Simulation summary

At the r2SCAN level, a substitutional chlorine impurity (Cl_O) in low-density (4.75 g cm⁻³) amorphous InGaZnO4 (remark: a learned potential made the glass; not checked against measurements; the sites that gave a value needn't be typical) shows a standard deviation over sites of the Fermi level, counted upwards from the conduction band minimum, at which the ion takes two electrons and parts into a neutral O vacancy and a distant ion (charge +1) of 0.23 eV.